Formula & Case & Theory & Remark & Lowest segregation energy, referenced to an interstitial site in bulk Mo (negative values favour segregation) [eV] \\
\hline
N at the coincidence interface of Mo(110) with two sheets of graphene & one solute atom per 1.12 nm², matched at 16:22 surface cells, rotated by 6.2°, graphene strained by -0.1% and -2.6% & RPBE+D4 & not checked against measurements; an idealized interface, with no sites tried inside the graphene; its dispersion energy is unsure; its electronic state is unsure & -1.54 \\